{"compound": "slab model of the antipolar orthorhombic Pbca ZrO₂ (010) surface (free-standing, 6 cation layers)", "system": "ε_∥ = +1.5% (biaxial), both faces clean, (hkl) in the 10.1 × 5.3 × 5.1 Å setting", "method": "r2SCAN+rVV10", "remark": "not checked against measurements", "surface energy σ (mean of both faces, relative to the equally strained crystal) [J/m2]": 1.83, "relative energy (unstrained monoclinic P21/c bulk taken as zero) [meV per cation]": 541.0, "ΔE_bulk of the parent crystal at the same strain vs. the strain-free m-phase (P21/c) [meV per cation]": 39.8, "abs(E_vac(top face) − E_vac(bottom face)) [eV]": 0.00}
{"compound": "substrate-free Hf₀.₅Zr₀.₅O₂ film 6 cation layers thick, cut parallel to the (010) plane of the monoclinic P21/c crystal", "system": "hafnium and zirconium occupying alternate planes, 2 H₂O added to each face of the 27 Å² cell", "method": "r2SCAN on r2SCAN+rVV10 geometries", "remark": "the same calculation in r2SCAN+rVV10 missed its lab check", "surface energy σ (mean of both faces, relative to the crystal and free H2O at 0 K) [J/m2]": -0.20, "mean H₂O uptake energy per molecule, relative to the adsorbate-free film (negative if downhill) [eV]": -1.381}
{"compound": "vacuum-separated HfO₂ (101) slab containing 5 cation planes and constructed from the tetragonal structure (space group P42/nmc)", "system": "indexing cell 3.6 Å × 3.6 Å × 5.2 Å, HCl uptake of 1 per 45 Å² per side", "method": "r2SCAN+rVV10", "remark": "not checked against measurements", "surface energy σ (mean of both faces, relative to the crystal and free HCl at 0 K) [J/m2]": 0.77, "E_rel w.r.t. monoclinic P21/c bulk and HCl(g) at 0 K [meV per cation]": 342.7, "total energy of the corresponding bulk phase relative to the bulk m-phase (P21/c) [meV per cation]": 127.8, "mean HCl uptake energy per molecule, relative to the adsorbate-free film (negative if downhill) [eV]": -2.195}